DFT results

Crystal & Symmetry & System & Method & Remark & Result \\
\hline
monoclinic digallium trisulfide & #9 & substitutional As impurity at the S site (As$_{S}$) (site 1 of 3), 1 in 24 & GGA-PBEsol & - & total spin magnetic moment of the cell 0.988 Bohr magnetons; largest local magnetic moment (spin contribution) 0.194 Bohr magnetons \\
VMnCuO$_{4}$ & #63 & substitutional Sn impurity at the vanadium site (Sn$_{V}$), 1 in 4 & r²SCAN & not the ground state & total spin magnetic moment of the cell 19 Bohr magnetons; largest local magnetic moment (spin contribution) 4.424 Bohr magnetons \\
AlGa$_{2}$ScN$_{4}$ & #65 & substitutional Ti impurity at the Ga site (Ti$_{Ga}$), 1 in 8 & LDA & doubtful: the moment doesn't fit the electron count, so bands are partly filled on this k-mesh & total spin magnetic moment of the cell 0.503 Bohr magnetons; largest local magnetic moment (spin contribution) 0.274 Bohr magnetons \\
VPO$_{4}$F & #2 & neutral P monovacancy (v$_{P}$), 28-atom cell & r2SCAN+rVV10 & - & total spin magnetic moment of the cell 1 Bohr magnetons; largest local magnetic moment (spin contribution) 0.423 Bohr magnetons \\
delafossite silver gallate & #166 & substitutional Ti impurity at the Ag site (Ti$_{Ag}$), 1 in 7 & SCAN+rVV10 & doubtful: the moment doesn't fit the electron count, so bands are partly filled on this k-mesh & total spin magnetic moment of the cell 2.534 Bohr magnetons; largest local magnetic moment (spin contribution) 1.434 Bohr magnetons \\
AlZn$_{2}$CuTe$_{4}$ & #121 & substitutional Pb impurity at the Al site (Pb$_{Al}$), 1 in 5 & GGA-PBEsol & doubtful: the k-mesh, or the interpolation on it, may be too coarse & total spin magnetic moment of the cell 0.242 Bohr magnetons; largest local magnetic moment (spin contribution) 0.021 Bohr magnetons \\
In$_{2}$ZnGeO$_{6}$ & #146 & substitutional Mg impurity at the In site (Mg$_{In}$) (site 1 of 2), 1 in 8 & HSE06 & - & total spin magnetic moment of the cell 1 Bohr magnetons \\
zinc-blende BeS & F-43m & Mn substituting for Be, 1 in 27 & LDA & - & total spin magnetic moment of the cell 5 Bohr magnetons; largest local magnetic moment (spin contribution) 3.939 Bohr magnetons \\
MnTiO$_{4}$ & #14 & neutral Mn monovacancy (V$_{Mn}$), 36-atom cell & GGA-PBEsol & doubtful: the moment doesn't fit the electron count, so bands are partly filled on this k-mesh & total spin magnetic moment of the cell 0.707 Bohr magnetons; largest local magnetic moment (spin contribution) 2.158 Bohr magnetons \\
Hg$_{5}$O$_{4}$Br$_{2}$ & #72 & neutral Br antisite on the Hg site (Br$_{Hg}$) (site 3 of 3), 44-atom cell & GGA-PBEsol & - & total spin magnetic moment of the cell 0.999 Bohr magnetons; largest local magnetic moment (spin contribution) 0.211 Bohr magnetons \\
iodine(I) chloride (ICl) & #8 & neutral I monovacancy (V$_{I}$) (next to 1 Cl and 1 I), 32-atom cell & r2SCAN+D4 & - & total spin magnetic moment of the cell 0.968 Bohr magnetons; largest local magnetic moment (spin contribution) 0.136 Bohr magnetons \\
BiCaO$_{3}$ & #146 & substitutional Te impurity at the Bi site (Te$_{Bi}$) (site 1 of 2), 1 in 6 & GGA-PBEsol & doubtful & total spin magnetic moment of the cell 0.123 Bohr magnetons; largest local magnetic moment (spin contribution) 0.023 Bohr magnetons \\
copper zinc tin sulphide (Cu$_{2}$ZnSnS$_{4}$) & #82 & substitutional C impurity at the S site (C$_{S}$), 1 in 16 & LDA & - & total spin magnetic moment of the cell 0.000 Bohr magnetons; largest local magnetic moment (spin contribution) 0.000 Bohr magnetons \\
GaNaGeO$_{4}$ & #82 & substitutional N impurity at the O site (N$_{O}$), 1 in 20 & r²SCAN & - & total spin magnetic moment of the cell 1 Bohr magnetons; largest local magnetic moment (spin contribution) 0.693 Bohr magnetons \\
VRb$_{2}$Cl$_{5}$Br & #107 & substitutional Ta impurity at the vanadium site (Ta$_{V}$), 1 in 4 & r²SCAN & - & total spin magnetic moment of the cell 4 Bohr magnetons \\
sulfur(VI) oxide (SO$_{3}$) & #14 & substitutional P impurity at the O site (P$_{O}$) (site 2 of 3), 1 in 24 & TASK & - & total spin magnetic moment of the cell 1.006 Bohr magnetons; largest local magnetic moment (spin contribution) 0.466 Bohr magnetons \\
SrB2MnO6 & R-3 & neutral Mn-on-Sr antisite, 40-atom cell & TPSS & - & total spin magnetic moment of the cell 17 Bohr magnetons; largest local magnetic moment (spin contribution) 4.535 Bohr magnetons \\
MnCuSrSe$_{3}$ & #63 & neutral Se monovacancy (V$_{Se}$) (3-fold site), 36-atom cell & HSE06 & - & total spin magnetic moment of the cell 26.02 Bohr magnetons; largest local magnetic moment (spin contribution) 4.509 Bohr magnetons \\
chromic iodide (CrI$_{3}$) & - & substitutional Ti impurity at the Cr site (Ti$_{Cr}$) in a sheet, 1 in 8 & BLYP & - & total spin magnetic moment of the cell 22 Bohr magnetons; largest local magnetic moment (spin contribution) 3.175 Bohr magnetons \\
GaInScN$_{3}$ & #5 & neutral In monovacancy (V$_{In}$) (site 1 of 2), 36-atom cell & LDA & doubtful: the moment doesn't fit the electron count, so bands are partly filled on this k-mesh & total spin magnetic moment of the cell 1.133 Bohr magnetons; largest local magnetic moment (spin contribution) 0.230 Bohr magnetons \\
magnesium metasilicate (MgSiO$_{3}$) & #44 & neutral Mg antisite on the Si site (Mg$_{Si}$) (site 1 of 2), 30-atom cell & r²SCAN & - & total spin magnetic moment of the cell 2 Bohr magnetons; largest local magnetic moment (spin contribution) 0.321 Bohr magnetons \\
PNO & I212121 & neutral N vacancy, 48-atom cell & vdW-DF & - & total spin magnetic moment of the cell 1 Bohr magnetons; largest local magnetic moment (spin contribution) 0.291 Bohr magnetons \\
NbMnLaBaO$_{6}$ & #1 & neutral O monovacancy (V$_{O}$) (site 1 of 6), 30-atom cell & r2SCAN+rVV10 & not the ground state & total spin magnetic moment of the cell 15 Bohr magnetons; largest local magnetic moment (spin contribution) 4.250 Bohr magnetons \\
MnRbFrF$_{5}$ & #47 & substitutional Cl impurity at the F site (Cl$_{F}$) (5-fold site), 1 in 20 & GGA-PBEsol & - & total spin magnetic moment of the cell 0.000 Bohr magnetons; largest local magnetic moment (spin contribution) 3.274 Bohr magnetons \\